{"compound": "B2 N1 P1", "space_group": "P3m1, no. 156", "method": "SevenNet-l3i5 (machine-learned potential)", "remark": "doubtful: it relaxed to a cell whose proportions differ from the given one's by over 8%; without LO-TO splitting", "highest-frequency Γ mode without LO–TO splitting [1/cm]": 1040}
{"compound": "Al2 Ga1 In1 O6", "space_group": "R3, no. 146", "system": "uniaxially strained by +3% along [11-20]", "method": "MACE-MPA-0 (machine-learned potential)", "volume [Å^3/atom]": 10.1}